Simulation summary

When AlAmTaO₅ [C2/c] is calculated with r2SCAN, the quadrupole coupling size (Ta) is 1416 MHz and the highest NQR line (Ta) is 292 MHz.
When CaGaF₅ [P2₁2₁2₁] is calculated with r2SCAN, the quadrupole coupling size (Ga) is 29.3 MHz and the highest NQR line (Ga) is 14.9 MHz.
When Lu2Co(SO4)2(TeO3)2 [P-1] is calculated with r²SCAN+U, the quadrupole coupling size (S) is 1.21 MHz and the highest NQR line (S) is 0.689 MHz.
When TiNbMn [I4mm] is calculated with r2SCAN, the quadrupole coupling size (Nb) is 2.52 MHz, the highest NQR line (Nb) is 0.420 MHz, the field gradient Vzz (Mn) is -0.46 ×10²¹ V/m², the field gradient's asymmetry (Mn) is 0.00, the quadrupole coupling size (Mn) is 3.70 MHz and the highest NQR line (Mn) is 1.11 MHz.
When Ba2MgSn6 [P-3m1] is calculated with r2SCAN, the quadrupole coupling size (Mg) is 3.80 MHz, the highest NQR line (Mg) is 1.14 MHz, the field gradient Vzz (Sn) is -11.6 ×10²¹ V/m² and the field gradient's asymmetry (Sn) is 0.96.
We ran r2SCAN on V₃Cr₃As₂ [R32] and found that its quadrupole coupling size (Cr) is 4.80 MHz, its highest NQR line (Cr) is 2.41 MHz, its field gradient Vzz (As) is 0.20 ×10²¹ V/m², its field gradient's asymmetry (As) is 0.00, its quadrupole coupling size (As) is 1.51 MHz and its highest NQR line (As) is 0.754 MHz.
When C₅H₁₂ClNO [P2₁/c] is calculated with r²SCAN+rVV10, the quadrupole coupling size (N) is 0.915 MHz, the highest NQR line (N) is 0.761 MHz, the field gradient Vzz (Cl) is -2.64 ×10²¹ V/m², the field gradient's asymmetry (Cl) is 0.70, the quadrupole coupling size (Cl) is 5.21 MHz and the highest NQR line (Cl) is 2.81 MHz.
We ran r²SCAN+U on MgCoSn2V3(PO4)6 [P1] and found that its quadrupole coupling size (Co) is 81.8 MHz and its highest NQR line (Co) is 16.6 MHz.